compound & system & functional & remark & result \\
\hline
vacuum-separated ZrO2 (001) slab containing 6 cation planes and constructed from the non-centrosymmetric orthorhombic structure (space group Pca2_1) & polar direction c, 1×2 lateral cell, positive face capped with 2 OH⁻ and negative face with 2 H⁺, 1 Ca atoms on the Zr sublattice and 1 vacant O site per 53 Å² cell, dopants confined to the outermost cation layer of the positive-polarity face & r2SCAN on r2SCAN+rVV10 geometries & not checked against measurements; the doped film is only metastable & doping energy per Ca atom, rock-salt CaO source and m-ZrO2 sink -0.522 eV per Ca \\
vacuum-separated Hf0.5Zr0.5O2 (001) slab containing 6 cation planes and constructed from the non-centrosymmetric orthorhombic structure (space group Pca2_1) & c-axis polar, Hf and Zr planes alternating, (1×2) cell, 2 OH⁻ adsorbed at the positive polar face and 2 H⁺ at the negative polar face, 1 Ca substituted for Hf and 1 O vacancy in each 53 Å² cell, dopants in the first cation layer of the positive polar face & one-shot HSE06 on r2SCAN+rVV10 orbitals and geometries & not checked against measurements; includes a lasting rearrangement of the host & doping energy per Ca atom, rock-salt CaO source and m-HfO2 sink -0.652 eV per Ca \\